cubic ThIr2 in Fd-3m, cubic was studied in r2SCAN meta-GGA, where its distance between nearest iridium atoms equals 2.71 Å and its Th–Ir nearest-neighbor distance equals 3.18 Å. Within r2SCAN meta-GGA, Ca2RhIrGe4 in Amm2 is found to have a σ_abs/V for a small spherical nanoparticle in water at λ = 400–700 nm of 20 μm²/μm³ and a σ_abs/V for a small spherical nanoparticle in water at λ = 700–1350 nm of 7.7 μm²/μm³. rhombohedral NaLi2UCl6 in R3, rhombohedral was studied in r2SCAN+U, where its absolute difference between majority- and minority-spin VBM energies equals 3.12 eV and its energy of the other spin channel's band edge above the conduction band minimum equals 0.59 eV. Within r2SCAN meta-GGA, monoclinic AgCuZrSe3 in P21/m, monoclinic is found to have an EFG Vzz (Zr) of 2.86 ×10²¹ V/m², a zirconium electric field gradient (EFG) asymmetry parameter of 0.08, a size of the Zr NMR quadrupolar coupling CQ of 12.2 MHz and a highest nuclear quadrupole resonance frequency of zirconium of 3.64 MHz. Within r2SCAN+rVV10, monoclinic K2HoYSe4 in P2/m, monoclinic is found to have an average Bader charge of K of 0.80 e, an average Bader charge of Ho of 1.91 e, an average Bader charge of Y of 1.98 e and an average Bader charge of Se of -1.37 e. rhombohedral La6ReO12 in R-3, rhombohedral was studied in r2SCAN meta-GGA, where its convex hull distance ΔE_hull equals 13 meV/atom, its atomization energy per atom equals 6.77 eV atom⁻¹, its calculated density equals 6.61 g/cm^3 and its formation energy per atom including spin-orbit coupling equals -3.339 eV atom⁻¹. Within r2SCAN meta-GGA, orthorhombic Mg4CoSn in Immm, orthorhombic is found to have an average Bader charge of Mg of 1.44 e, an average Bader charge of Co of -2.87 e and an average Bader charge of Sn of -2.90 e. rhombohedral SrPd12B6 in R-3m, rhombohedral was studied in r2SCAN meta-GGA, where its average volume per atom equals 14 A^3/atom. tetragonal Sr2La2MgMnO8 in P4/mmm, tetragonal was studied in r2SCAN+U, where its size of the La NMR quadrupolar coupling CQ equals 13.6 MHz, its highest nuclear quadrupole resonance frequency of lanthanum equals 2.92 MHz, its EFG Vzz (Mg) equals 3.50 ×10²¹ V/m², its magnesium electric field gradient (EFG) asymmetry parameter equals 0.00, its size of the Mg NMR quadrupolar coupling CQ equals 16.8 MHz and its highest nuclear quadrupole resonance frequency of magnesium equals 5.05 MHz. Within HSE06 hybrid DFT, monoclinic Tl2ZrW3O12 in C2, monoclinic is found to have a calculated smallest valence-to-conduction band separation at the same k-point of 4.39 eV, a calculated band-gap energy (incl. SOC) of 4.28 eV and a calculated spin-orbit-corrected direct band-gap energy of 4.34 eV. hexagonal Ti6ZnBi2 in P-62m, hexagonal was studied in r2SCAN meta-GGA, where its Ti-3d N(EF) per eV per Ti atom equals 0.85, its Zn-3d N(EF) per eV per Zn atom equals 0.036, its Bi-6s N(EF) per eV per Bi atom equals 0.003 and its Bi-6p N(EF) per eV per Bi atom equals 0.062. rhombohedral Cr5Al2C3 in R-3m, rhombohedral was studied in r2SCAN meta-GGA, where its net magnetization equals 0.0 μB per atom.